Computed values

## Ru(acac)2* on the Ru(0001) surface, acac: acetylacetonate
rev-vdW-DF2 results
q_Bader(ads): -1.40 e
Δφ on adsorption at 1.59 nm² per adsorbate: -1.01 eV
highest harmonic vibrational frequency of the adsorbate: 3041 cm⁻¹